{"compound": "monoclinic Li2V7Si4S16", "space_group": "Pm", "method": "r2SCAN+rVV10", "bulk modulus [GPa]": 69}
{"compound": "tetragonal Fe7Pd3", "space_group": "P4/nmm", "method": "r2SCAN", "calculated band gap [eV]": 0.00}
{"compound": "trigonal Zn2AuScO4", "space_group": "P-3m1", "method": "HSE06", "calculated least direct gap [eV]": 3.37, "calculated band gap with spin-orbit coupling [eV]": 2.07}
{"compound": "triclinic Ag3Al5S9", "space_group": "P1", "method": "HSE06", "calculated band gap [eV]": 3.03}
{"compound": "orthorhombic Tb2Ni2Al", "space_group": "Immm", "method": "r2SCAN", "remark": "4f moments left out", "net magnetic moment [μB/atom]": 0.00}
{"compound": "rhombohedral NaLiLa4Co2O12", "space_group": "R-3", "method": "r2SCAN", "formation energy [eV/atom]": -2.53}
{"compound": "orthorhombic Cu2HgAl2Te5", "space_group": "C222", "method": "r2SCAN+rVV10", "formation energy [eV/atom]": -0.34}
{"compound": "monoclinic Mg2RhHfTaO8(100) slab", "space_group": "C2", "method": "r2SCAN", "ionization energy [eV]": 4.94}